AgPrTe2 in P-421m, tetragonal was studied in r²SCAN+rVV10, where its mean atomic volume equals 31.8 Å³/atom.